First-principles data

When trigonal Sn3Hf2S6Se4 (P3m1) (external pressure of 1 GPa) is calculated with LDA, the electron effective mass is 0.47 m_e.
We ran MS2 on rhombohedral HfLu2SrO6 (R-3) and found that its electron effective mass is 0.43 m_e.
Experiment gives unstrained BaTiO3 (phase not stated) an electron mass of 10 m_e (smallest effective mass, slightly oxygen-deficient). When orthorhombic barium titanium oxide (Amm2) (sheared by +3% between the [010] and [100] axes) is calculated with GGA-PBEsol, the electron effective mass is 0.71 m_e.
When C18H15ClF3NO (P1) is calculated with r2SCAN+D3(BJ), the electron effective mass is 1.96 m_e.
When monoclinic indium sulphide (Cc) ([010] axis strained uniaxially by -3%) is calculated with HSE, the electron effective mass is 0.24 m_e.
We ran r²SCAN on monoclinic C6H16I2N2Pd (C2/c) (external pressure of 2 GPa) and found that its electron effective mass is 1.05 m_e.
When tetragonal Cd3BeS4 (I-42m) (+2% uniaxial deformation along [110], cell otherwise fixed) is calculated with HSE, the electron effective mass is 0.21 m_e.
When monoclinic TiZrThO6 (Cm) ([100] axis strained uniaxially by +0.8%) is calculated with GGA-PBEsol (remark: doubtful), the electron effective mass is 3.36 m_e.
When Li2CdSiS2Se2 (Cc) is calculated with LDA, the electron effective mass is 0.21 m_e.
We ran LDA on rhombohedral Al4P3As (R3m) (in the Ga4P3As lattice) and found that its electron effective mass is 0.31 m_e.
We ran r²SCAN on trigonal InSiO3 (P-31m) (in the InGeO3 lattice) and found that its electron effective mass is 0.28 m_e.
We ran r2SCAN+rVV10 on orthorhombic Ge2SeTe (Pmn21) (under biaxial strain of +2.4% in the (010) plane, other dimensions fixed) and found that its electron effective mass is 0.26 m_e.
When CsRbK4Cl6 (C2/m) is calculated with GGA-PBEsol, the electron effective mass is 0.43 m_e.
When trigonal K6OSe2 (P-3m1) is calculated with LDA, the electron effective mass is 0.27 m_e.
When tetragonal AlGaSrS4 (P4/nbm) is calculated with HSE, the electron effective mass is 0.39 m_e.
We ran r²SCAN on Y3TaO7 (Cmcm) (remark: doubtful: the result may have an error that comes from the set-up or the analysis) and found that its electron effective mass is 1.46 m_e.